At the r²SCAN+rVV10 level, the reaction H* + H* → H2(g) (recombinative desorption) with one atom from each of two neighbouring top atoms that aren't dimerised (SiH-H and SiH-H) on Si(001)-(2×1)-H surface with the in-plane lattice strained +3.0% from its unstrained value (2.51 nm² cell) (remark: this method missed its lab check on barriers; a lower path may exist) shows an activation barrier of 2.69 eV and a reverse barrier (from the adsorbed products) of 2.43 eV.
At the RPBE//r²SCAN+rVV10 level, the ligand transfer Cl* + Zn(C2H5)2 → C2H5* + ZnCl(C2H5), which hands C2H5 to a top Hf atom (originally bonded to 4 O and 3 Cl) on Cl-terminated m-HfO₂(-111) (9.2 Cl nm⁻²) (1.31 nm² cell) (remark: r2SCAN+rVV10 missed its lab check on barriers; a lower path may exist; includes the strain of a crowded layer; the products lie above the transition state; the saddle covers only part of the step) shows an activation barrier (from the adsorbed state) of 1.53 eV and a transition-state energy (relative to the separated reactants) of 1.88 eV.